Simulation summary

* MgO in Fm-3m, Al on Mg's site next to B on Mg's site, in its lowest form at each charge: r2SCAN meta-GGA (remark: not checked against measurements) (2+/+) charge transition level above the VBM 4.47 eV, dε(+2/+1)/dP, referenced to the VBM -13 meV/GPa, pressure coefficient of E_C − ε(+2/+1) 75 meV/GPa
* extra germanium atom in phosphosilicate glass with a 1:8 P-to-Si ratio, mean over the most stable site of each cell: r2SCAN meta-GGA (remark: not checked against measurements; the glass is a bond-switching model) (2+/0) charge transition level above the VBM 2.34 eV
* wurtzite zinc oxide in No. 186, Te(O), spin magnetic moments of 0 and 1 μB in charge states +4 and +3, respectively, metastable in charge state +3: HSE06 hybrid DFT (remark: the same atoms are lower as another defect; one charge is never the lowest (negative U); an unsure charge correction) (4+/3+) charge transition level above the VBM 0.47 eV, (4+/3+) charge transition level below the CBM 2.07 eV
* YAG (Y3Al5O12) in Ia-3d, Cr on Al's site, on the 16a site with 6 O neighbours at a mean 1.92 Å: DD-RSH-CAM (remark: less sure for a partly filled d or f shell; the carriers may be the host's own; a charge may not be stable; the host's gap may be too wide; this method missed its lab check) (3+/+) charge transition level above the VBM 0.67 eV, (3+/+) charge transition level below the CBM 7.41 eV, (0/-) charge transition level above the VBM 6.74 eV, (0/-) charge transition level below the CBM 1.34 eV
* HfO₂ (hafnia) in No. 29, Y(Hf)–C(O) complex, lowest-energy configuration for each charge state: HSE06 hybrid DFT (remark: its two charges lie on unlike sites or axes; not checked against measurements) (0/-) charge transition level above the VBM 3.33 eV, dε(0/-1)/dP, referenced to the VBM 4 meV/GPa, pressure coefficient of E_C − ε(0/-1) 4 meV/GPa
* wurtzite GaN in P63mc, Ca on Ga's site next to Si on Ga's site, in its lowest form at each charge: HSE06 hybrid DFT (remark: not checked against measurements) (+/0) charge transition level above the VBM 0.22 eV, dε(+1/0)/dP, referenced to the VBM -4 meV/GPa, pressure coefficient of E_C − ε(+1/0) 42 meV/GPa
* diamond cubic Si in Fd-3m, C on Si's site next to interstitial Na, net spin 0 μB at charge +1 and 1 μB at charge 0: DD-r2SCAN (remark: one charge is never the lowest (negative U); the pair isn't bound at some charges) (+/0) charge transition level above the VBM 0.94 eV, (+/0) charge transition level below the CBM 0.20 eV
* CaF₂ (calcium fluoride) in No. 225, Ba(Ca): HSE06 hybrid DFT (remark: a charge may not be stable; the host's gap may be too narrow) (0/-) charge transition level above the VBM 9.41 eV, (0/-) charge transition level below the CBM 0.03 eV
* cubic yttria, Oᵢ–Si(Y) complex, lowest-energy configuration for each charge state: DD-r2SCAN (remark: not checked against measurements) (+/-) charge transition level above the VBM 2.43 eV, dε(+1/-1)/dP, referenced to the VBM 23 meV/GPa, pressure coefficient of E_C − ε(+1/-1) 6 meV/GPa
* cubic diamond (carbon), O(C), spin-polarized, total moment 1 μB at charge state -1 and 0 μB at charge state -2: DD-r2SCAN (-/2-) charge transition level above the VBM 5.37 eV, (-/2-) charge transition level below the CBM 0.22 eV
* rutile titanium dioxide, Na(Ti): r2SCAN with HSE06 band edges (remark: the host's gap is unsure; the carriers probably lie mostly on the host's atoms) (+/-) charge transition level above the VBM 0.55 eV, (+/-) charge transition level below the CBM 2.83 eV, (-/3-) charge transition level above the VBM 0.55 eV, (-/3-) charge transition level below the CBM 2.82 eV
* GaAl3P4 in P-43m, interstitial C, an ordered alloy: DD-RSH-CAM (remark: a lower state may be missing; this method missed its lab check) (2+/+) charge transition level above the VBM 0.30 eV, (2+/+) charge transition level below the CBM 2.16 eV, (+/0) charge transition level above the VBM 0.90 eV, (+/0) charge transition level below the CBM 1.56 eV, (0/-) charge transition level above the VBM 1.87 eV, (0/-) charge transition level below the CBM 0.59 eV
* single Ni adatom on 2% biaxially tensile-strained freestanding monolayer 2H-WS₂: rev-vdW-DF2 (remark: such values missed their lab check) (+/0) charge transition level above the VBM -0.23 eV, (+/0) charge transition level below the CBM 1.68 eV, vacuum-aligned ε(+1/0) -6.10 eV
* Nb on Pd's site in free-standing monolayer PdSe2 (pentagonal): dielectric-dependent range-separated hybrid r2SCAN (remark: the same atoms are lower as another defect; such values missed their lab check) (0/-) charge transition level above the VBM 2.40 eV, (0/-) charge transition level below the CBM 0.41 eV, vacuum-aligned ε(0/-1) -3.90 eV, (-/2-) charge transition level above the VBM 2.97 eV, (-/2-) charge transition level below the CBM -0.17 eV, vacuum-aligned ε(-1/-2) -3.33 eV
* zinc-blende InP in F-43m, W on In's site, in its lowest form at each charge: DD-r2SCAN (+/0) charge transition level above the VBM 1.24 eV, dε(+1/0)/dP, referenced to the VBM -16 meV/GPa, pressure coefficient of E_C − ε(+1/0) 103 meV/GPa
* ordered Ga₀.₈₇₅Al₀.₁₂₅As in No. 216, Sr(Ga), ordered alloy, 24g site, 4 As neighbours at a mean 2.46 Å: r2SCAN with HSE06 band edges (remark: spin-orbit coupling matters here, and is left out; this method missed its lab check) (0/-) charge transition level above the VBM 0.47 eV, (0/-) charge transition level below the CBM 1.01 eV
* ordered Ga₀.₇₅Al₀.₂₅P in No. 215, Feᵢ, atomically ordered alloy: HSE06 hybrid DFT (remark: a lower state may be missing; less sure for a partly filled d or f shell; this method missed its lab check) (2+/+) charge transition level above the VBM 0.53 eV, (2+/+) charge transition level below the CBM 1.75 eV, (+/0) charge transition level above the VBM 1.82 eV, (+/0) charge transition level below the CBM 0.46 eV
* wurtzite aluminum nitride, Hᵢ–Ti(Al) complex, spin magnetic moments of 1 and 0 μB in charge states +1 and 0, respectively, metastable in charge state 0: r2SCAN meta-GGA (remark: one charge is never the lowest (negative U); a lower electronic state was found; this method missed its lab check) (+/0) charge transition level above the VBM 4.28 eV, (+/0) charge transition level below the CBM 0.62 eV
* 3C-silicon carbide, Pt(Si), spin-polarized, total moment 2 μB at charge state 0 and 3 μB at charge state -1: HISS (remark: the spin is unsure; this method missed its lab check) (0/-) charge transition level above the VBM 1.96 eV, (0/-) charge transition level below the CBM 0.79 eV
* beta-silicon nitride, O(N)–B(Si) complex, N site surrounded by 3 Si atoms averaging 1.73 Å away, m_tot(q = 0) = 0 μB, m_tot(q = -1) = 1 μB: HISS (remark: one charge is never the lowest (negative U); this method missed its lab check) (0/-) charge transition level above the VBM 6.23 eV, (0/-) charge transition level below the CBM 0.39 eV
* ordered Mg₀.₅Zn₀.₅O in No. 26, Au(Zn), atomically ordered alloy: r2SCAN with HSE06 band edges (remark: spin-orbit coupling matters here, and is left out; less sure for a partly filled d or f shell; the host's gap may be too narrow; this method missed its lab check) (2+/+) charge transition level above the VBM 0.94 eV, (2+/+) charge transition level below the CBM 2.93 eV, (+/0) charge transition level above the VBM 1.20 eV, (+/0) charge transition level below the CBM 2.67 eV, (0/-) charge transition level above the VBM 2.22 eV, (0/-) charge transition level below the CBM 1.65 eV
* α-aluminum oxide, As(O), spin-polarized, total moment 0 μB at charge state +1 and 1 μB at charge state 0: DD-r2SCAN (+/0) charge transition level above the VBM 4.78 eV, (+/0) charge transition level below the CBM 5.37 eV
* an adatom of Zr on free-standing monolayer 2H-MoSe2: r2SCAN+rVV10 with spin–orbit coupling (remark: the same atoms are lower as another defect; such values missed their lab check) (+/0) charge transition level above the VBM 0.82 eV, (+/0) charge transition level below the CBM 0.64 eV, vacuum-aligned ε(+1/0) -4.66 eV, (0/-) charge transition level above the VBM 1.67 eV, (0/-) charge transition level below the CBM -0.21 eV, vacuum-aligned ε(0/-1) -3.81 eV
* rhombohedral perovskite LAO, W(La): r2SCAN with HSE06 band edges (remark: spin-orbit coupling matters here, and is left out; less sure for a partly filled d or f shell; r2SCAN misplaces the host's 4f levels; a charge may not be stable; the host's gap may be too narrow) (-/2-) charge transition level above the VBM 5.25 eV, (-/2-) charge transition level below the CBM 0.07 eV